ωB97M-V/SMD//B3LYP-D4 run on first transition state in the aqueous cleavage of the P-O bond of PH(O)(OCH2CH3)-OCH2CH3 by OH⁻, 3 further explicit waters, etchant at 1 mol/L, associative path; at this point: P-O forms finished: bond order (Wiberg) of the P–O linkage to the departing fragment = 0.76, IAO charge on the central P atom = 1.92 e, IAO charge on the leaving O = -0.71 e, Wiberg bond order (WBO) of the forming phosphorus–oxygen bond = 0.25